Calculated properties

r²SCAN+D3(BJ) run on Pt4S3Se3Te2 [No. 1], As_Te (site 1 of 2), sublattice concentration 1/4 finished: cell parameter a = 3.723 angstrom, lattice parameter b = 6.467 angstrom, cell length c = 10.74 angstrom, mean dopant–neighbour distance over the 3 closest atoms = 2.507 angstrom, relative change in volume per atom = -3.574 %
r²SCAN run on IrPtCuAl [F-43m], Fe substituting for Pt, 1 in 8 finished: cell parameter a = 5.980 angstrom, mean dopant–neighbour distance over the 8 closest atoms = 2.598 angstrom, relative change in volume per atom = -0.271 %
r²SCAN run on TaNb2Ru5 [No. 55], W_Ta, sublattice concentration 1/4 finished: cell parameter a = 5.405 angstrom, lattice parameter b = 10.47 angstrom, cell length c = 4.297 angstrom, mean dopant–neighbour distance over the 8 closest atoms = 2.593 angstrom, relative change in volume per atom = -0.267 %
HSE06 run on wurtzite MgTe [P63mc], Be substituting for Mg, 12.5% Be finished: cell parameter a = 4.493 angstrom, cell length c = 7.337 angstrom, mean dopant–neighbour distance over the 4 closest atoms = 2.518 angstrom, relative change in volume per atom = -4.749 %
r²SCAN run on Li2Ta3N5 [C2/m], Nb substituting for Ta (site 2 of 3), 8.33% Nb finished: cell parameter a = 9.825 angstrom, lattice parameter b = 4.199 angstrom, cell length c = 9.640 angstrom, mean dopant–neighbour distance over the 6 closest atoms = 2.187 angstrom, relative change in volume per atom = 0.230 %
r²SCAN run on YScPt [No. 157], Hf_Y, sublattice concentration 1/9 finished: cell parameter a = 7.074 angstrom, cell length c = 4.649 angstrom, mean dopant–neighbour distance over the 15 closest atoms = 3.314 angstrom, relative change in volume per atom = -1.245 %
r²SCAN run on cubic tantalum monocarbide, Al_Ta, 3.7% Al doping finished: cell parameter a = 4.455 angstrom, mean dopant–neighbour distance over the 6 closest atoms = 2.179 angstrom, relative change in volume per atom = -0.456 %
r²SCAN run on SrRu2GeP [No. 107], Co_Ru, sublattice concentration 1/10 finished: cell parameter a = 4.139 angstrom, cell length c = 10.68 angstrom, mean dopant–neighbour distance over the 4 closest atoms = 2.319 angstrom, relative change in volume per atom = -0.899 %